At the SOGGA11 level, a silver-on-hafnium substitution (Ag_Hf) in Th3P4-type Hf₃N₄ (on 1 of 24 sublattice sites) shows a substitutional energy of 9.81 eV. At the PBEsol level, V₂Fe₄Ni₅Pt (space group I4mm, tetragonal) shows a density of states N(E) averaged over approximately EF ± 0.4 eV of 0.885 states/eV per atom, a spin polarization ratio near the Fermi energy of -14.82 %, a highest spin moment of any atom of 2.538 μ_B and a mixing energy relative to VFe₂Pt₃ and VFe₂Ni₃ in the P4/mmm structure of -6.506 meV per atom.